Simulation summary

| formula | space group | system | functional | result |
|---|---|---|---|---|
| Ir2Co2PtAl5 | P-1 | - | HSE06 hybrid DFT | DOS near E_F (about ±0.4 eV) 0.244 states/eV per atom |
| BaCu₂HfSe₄ | I222 | - | r2SCAN meta-GGA | volume per atom 27.2 Å³ per atom |
| RbSrCl₂Br | P4/mbm | (101) facet, 4.7-Å-thick slab | DFT (PBEsol) | theoretical band-gap energy 4.26 eV |
| H₄MnPO₅F | P1̄ | neutral hydrogen-site vacancy (site 4 of 4), 24-atom supercell | PBE0-1/3 | theoretical energy separation between the highest filled and lowest empty states 4.017 eV; total magnetic moment per cell 9 Bohr magnetons; highest spin magnetic moment among all atomic sites 4.646 Bohr magnetons |